Calculated properties

- monoclinic ZrO₂ in P2₁/c, interstitial F atom (Fᵢ), charge -1, C1 symmetry, atom: the defect's F, with 3 Zr and 6 O as neighbours: RPBE at r2SCAN's lattice ω_E (stiffest axis, all other atoms clamped, 72-site cell, 1 k-point) 436 cm⁻¹
- the reaction MoF6* + Si(CH3)3* → MoF5* + SiF(CH3)3* on Mo(110): RPBE//rev-vdW-DF2 (remark: an adsorbed state has a lower form, perhaps behind a barrier; a lower minimum lies just before the saddle; only an estimate, as no saddle converged; further bonds break past the saddle) barrier height from the separately adsorbed reactants 0.13 eV
- Au in Fm-3m, free-standing 1.19 nm thick (111) film, 5 atomic layers, with 6.8 Cl atoms/nm² adsorbed in an ordered layer on the top face, 300 K, current along [1-21]: PBEsol + non-self-consistent spin-orbit coupling on rescaled r2SCAN geometries (remark: not checked against measurements; the adsorbed atoms are so close that they probably repel and overlap) ballistic electrical conductance per unit transverse length 11.2 G₀/nm, specific ballistic conductance G_b/A 0.735 ×10¹⁵ S/m², ballistic conductance per unit area relative to bulk 0.832, electrical conductivity normalized to the bulk value for the same constant relaxation time 0.636, ballistic conductance normalized to the clean-film value in the same crystallographic direction 0.841
- gaseous TeMe(NiPr2), name: (diisopropylamido)(methyl)tellurium: G0W0@ωB97X-D3(BJ)//ωB97X-D3(BJ) (remark: not checked against measurements) vertical ionization energy from occupied level 8 (counted from the HOMO, degenerate levels as one) 12.7 eV, vertical ionization energy from occupied level 9 (counted from the HOMO, degenerate levels as one) 13.2 eV, vertical ionization energy from occupied level 10 (counted from the HOMO, degenerate levels as one) 13.6 eV, vertical ionization energy from occupied level 11 (counted from the HOMO, degenerate levels as one) 14.3 eV, vertical ionization energy from occupied level 12 (counted from the HOMO, degenerate levels as one) 14.8 eV, vertical ionization energy from occupied level 13 (counted from the HOMO, degenerate levels as one) 15.7 eV
- OsAl in Pm-3m, Ag diffusion by exchange with a vacancy, substitutional on the Al site, paired with V_Al: optB86b-vdW on r2SCAN geometries (remark: not checked against measurements; an upper bound; activation energies built on it missed their lab check) migration barrier in all three dimensions 3.02 eV, highest transition-state energy among the impurity hops, referenced to the ground-state impurity–vacancy complex 0.82 eV
- MgO in Fm-3m, complex formed by Ga at the Mg position and a missing O atom (Ga_Mg–V_O), lowest-energy configuration for each charge state: HSE06 hybrid DFT (remark: the supercell may bias an open shell's anisotropy; not checked against measurements) P_min (q = 0), lowest principal value of the elastic dipole tensor P_ij (P > 0 for expansion) 5.1 eV, intermediate eigenvalue of the elastic dipole tensor in charge state 0 (positive for lattice expansion) 8.6 eV, P_1 in the 0 charge state (elastic dipole principal values ordered P_1 ≥ P_2 ≥ P_3, positive for dilatation of the crystal) 8.6 eV
- aqueous-phase reaction SiF₃-SiF₃ + OH⁻ (Si–Si cleavage, Si cluster model), associative attack at 1 molar etchant, with 3 more water molecules included explicitly: ωB97M-V/C-PCM//B3LYP-D4 (remark: this method missed its lab check) ΔG‡(25 °C, largest rise from reactants or any earlier minimum) 45.7 kJ mol⁻¹, lg(k/s⁻¹) per bond from Eyring theory at 25 °C and c(etchant) = 1 mol/L 4.8
- amorphous In-Ga-Zn oxide (In:Ga:Zn = 1:3:6), Ga atom (bonded to 4 O; 3.08 Å from the defect) at interstitial H (charge -1; as a hydroxyl; nearest metals Zn at 2.4 Å, Zn at 2.4 Å, Ga at 2.6 Å, In at 2.7 Å and Ga at 3.0 Å): r2SCAN meta-GGA (remark: such values missed their lab check; a learned potential made the glass; metals trap two of the electrons, and in HSE06 such forms are almost never as stable as charge +1; includes a lasting rearrangement of the glass; the sign means little, as η is near 1) ⁷¹Ga quadrupolar coupling constant C_Q 16.4 MHz, quadrupolar asymmetry parameter η_Q 0.92
- polar orthorhombic HfO₂ with Ce substituting for 12.5% of the cations, (111) film, -2% biaxial strain, Hf₂₈Ce₄O₆₄ SQS cell, homogeneous polarization switching via Pbcm with O crossing the cation planes: HSE06 on r2SCAN+rVV10 geometries (remark: not checked against measurements) barrier height for polarization switching 176.3 meV per formula unit
- two-atom system of uncharged Hf and Tl in free space, lab energies for Tl on stationary Hf, classical scattering off the repulsive wall of the lowest electronic state found: scalar-relativistic r2SCAN (remark: not checked against measurements) S_n(E = 215 eV) 620 eV Å², S_n(E = 644 eV) 1210 eV Å², S_n(E = 2145 eV) 2390 eV Å², S_n(E = 6435 eV) 4200 eV Å²
- a Si vacancy with added H near the interface of HfO2/SiO2 on Si(001), 3.0 Å into the Si from interface 1, the upper (001) face of Si against SiO2: r2SCAN meta-GGA (remark: one site in one model; this method missed its lab check) d(Si-H), q = 0 1.487 angstrom, ν̃_harm(Si-H), charge state 0 2158 cm⁻¹, anharmonic silicon-hydrogen stretching wavenumber, charge 0 2065 cm⁻¹, harmonic Si-D stretching-mode wavenumber in the 0 charge state 1553 cm⁻¹, anharmonic Si-D LVM wavenumber, q = 0 1505 cm⁻¹
- WN in Pm-3m, one O atom captured by the W monovacancy, O with 3 NN W, host N off-site, incl. E_f(V_W) relative to pure W, O uptake from H₂O giving off H₂: RPBE on rescaled r2SCAN geometries (remark: not checked against measurements) solution energy without ZPE correction 2.35 eV, E_sol incl. r2SCAN ZPE 2.14 eV